DFT results

BiI6Rh in C2, uniaxial strain ∥ [100]: -2.25%; r2SCAN+D3(BJ); maximum first-shell bond length around iodine: 3.049 angstrom; mean transverse strain ε_trans: 0.581 %
LiO6ScSn2 in R3; PBEsol; incompressibility: 142 GPa
Al3CoSc3Sn2 in P-62m; LDA; density of states within about 0.2 eV of the Fermi energy: 0.331 states/eV per atom
ordered NbSe1.75S0.25 in R3m; rVV10; V/N: 22.5 A^3/atom
AuCu3In2 in Amm2; HSE06; formation energy from the elements: -0.08 eV per atom
Mg2PAs3 in Cmc21; PBEsol; Debye temperature from elastic constants: 259.0 K
Cl4K2Yb in I4/mmm; AM05; electron effective mass m*: 0.45 m_e
IrPtW2 in Pmm2; r2SCAN; density of states within about 0.2 eV of the Fermi energy: 0.448 states/eV per atom; average Fermi velocity: 5.873 10⁵ m/s; isotropically averaged Drude plasma energy: 5.502 eV; orientationally averaged ρλ figure of merit: 10.39 10⁻¹⁶ Ω m²
CoFe2Hf3Pt6 in C2/m; r2SCAN+rVV10 (remark: doubtful: it includes the strain energy of another functional's geometry); energy relative to the composition-weighted average of HfCoPt2 and HfFePt2 in their P4/mmm forms: 9.299 meV atom⁻¹
Nb2NiO6 in C2/m; WC; net magnetization: 0.22 μB per atom
Ag2GeMgSSe3 in Cm, lattice fixed to that of MgAg2SiSSe3; HSE06; calculated direct band gap: 1.383 eV
N3TaV2 in P31m; HSE06; formation energy from the elements: -0.81 eV per atom
K2PtS2 in Cmc21; vdW-DF3-opt1; calculated direct band gap: 1.689 eV
AsRhTe in Pca21; AM05 (remark: doubtful: it includes the strain energy of another functional's geometry); formation energy from the elements: -0.45 eV per atom
NdGeBi in Cmcm; HSE06; V/N: 26.9 A^3/atom
AsHgLaO in P4/nmm; PBEsol; V/N: 20.0 A^3/atom